Computed values

orthorhombic Ir$_{3}$WO$_{8}$ (Immm) by HSE12 (remark: doubtful) → theoretical band gap E$_{g}$ 0.38 eV
tetragonal Ta$_{3}$Pt$_{4}$ (I4/mmm) by HSE → theoretical band gap E$_{g}$ 0.00 eV